Calculated properties

Crystal & System & Theory & Remark & Mean Bader charge per cation in cation plane 1 [e] & Mean Bader charge per cation in cation plane 2 [e] & Mean Bader charge per cation in cation plane 3 [e] & Mean Bader charge per cation in cation plane 4 [e] & Mean Bader charge per cation in cation plane 5 [e] & Mean Bader charge per cation in cation plane 6 [e] \\
\hline
short-circuited Pt(111)/wurtzite Al₀.₆₇Sc₀.₃₃N(0001)/Pt(111) capacitor & 8 cation planes thick, ordered alloy with zigzag chains of the rarer cation, fcc Pt strained to fit the film, abrupt single-domain model, polarized from bottom to top, with one N vacancy in the outermost layer at the top interface, one per 55 Å², neutral cell, planes counted from the interface that the polarization points away from & r2SCAN+rVV10 & not checked against measurements & 2.23 & 2.23 & 2.23 & 2.23 & 2.23 & 2.23 \\